compound, symmetry, functional, dn_avg/dP [10⁻³ per GPa], maximum stress-optic constant C [per TPa], maximum acousto-optic figure of merit M2 for longitudinal waves [10⁻¹⁵ s³/kg], maximum n⁷p²/(ρv) for Brillouin scattering [10⁻⁹ m² s/kg]
Cu2ZnSiTeS3, "P1, No. 1", r²SCAN+rVV10, 2.45, 33.1, 8.63, 468.9
Sr14Nb6O29, "P1, No. 1", r²SCAN+rVV10, 4.17, 3.10, 1.53, 88.0
ScInTe3, "Pnma, No. 62", r²SCAN+rVV10, 118.45, 76.65, 1011.7, 15670.4
InAl2P3, "Imm2, No. 44", r²SCAN+rVV10, -4.85, 17.84, 6.87, 9.1